* TiMoB4 [Immm], (103) surface: r2SCAN vacuum work function 4.09 eV
* SrLaRhRuO6 [#6], double counting: following, bands: r2scan, kelvin: 600: r2SCAN+DMFT at 600 K sensitivity of the electrical resistivity to a factor-of-ten decrease in the assumed scattering rate 11 %, thermoelectric power factor S²σ of the paramagnetic phase at 600 K from DMFT 0.0 μW/(cm K²), paramagnetic DMFT electronic thermal conductivity at 600 K 0.2 W/m·K
* Ca2Y6SbSe7 [#166]: r2SCAN, for the best-conducting or the mean polarisation (remark: above a zero of ε1 at 1.96 eV that is too damped to count) lowest plasmon energy (best-conducting or mean polarization) 16.18 eV
* Cd2InSbS2(101) slab [#44]: r2SCAN surface energy per unit area 0.49 J/m²
* Ti2Nb3Co4CuGe4Si [#119], temperature: 300: r2SCAN highest principal lattice thermal conductivity (LTC) at 300 K from an r2SCAN phonon BTE calculation 21.46 W/m·K, κ_L (avg., isotopically pure, 300 K, r2SCAN-BTE) 19.34 W/m·K, proportion of heat-carrying phonon scattering due to four-phonon interactions in an r2SCAN BTE calculation at 300 K 3.1 %, cutoff MFP giving half of the total lattice thermal conductivity at 300 K by the BTE with the r2SCAN meta-GGA 56.9 nm, κ_L along a at 300 K (BTE, r2SCAN) 21.46 W/m·K, lattice thermal cond. κ_latt ∥ b (T = 300 K, r2SCAN, Boltzmann eq.) 21.46 W/m·K
* Ca3YSi4 [#25]: r2SCAN, from the optical spectrum intraband plasma frequency 2.36 eV
* Mn3Ni2Cu [#164]: r2SCAN B_0 141 GPa
* ScGa2RhO6 [#11]: r2SCAN E_f -2.21 eV atom⁻¹
* PdO [#131], temperature: 300: Boltzmann equation in PET-MAD, on a structure that the potential relaxed and DFT didn't mean phonon thermal conductivity κ_ph at 300 K from the Peierls-Boltzmann equation with a learned interatomic potential 72.51 W/m·K, lattice thermal conductivity along the most conductive direction at 300 K from the Boltzmann transport equation with a machine-learned potential 79.39 W/m·K, smallest eigenvalue of κ_lat (ML potential, phonon BTE, T = 300 K) 69.08 W/m·K, κ_L,max/κ_L,min at 300 K (MLIP, BTE) 1.15, average isotopically pure lattice thermal conductivity at 300 K (BTE, machine-learning potential) 85.17 W/m·K, mode-averaged relative phonon linewidth ⟨Γ/ω⟩ (MLFF + BTE, 300 K) 0.36 %
* HgAl2SiSb4(102) slab [#121]: r2SCAN E_vac − E_VBM 4.93 eV
* MnFe3Ga(012) slab [#11]: r2SCAN surface energy per unit area 2.09 J/m²
* RhPdBeAl5 [#187]: r2SCAN volume 14.7 A^3/atom
* ScPt2Ga4 [#194]: r2SCAN maximum phonon frequency ω_max at the Gamma point (no NAC) 242 cm^-1, lowest optic-mode frequency ω_opt,min 17 cm^-1, in-phase vibration frequency of Sc and its periodic replicas 188 cm^-1
* SbAsO3 [P21/c]: r2SCAN+rVV10 B_0 19 GPa
* SbAs3O6 [#7]: r2SCAN net spin moment 0.00 μB per atom
* Mg2HgZnSb4 [#4]: r2SCAN volume 27.8 A^3/atom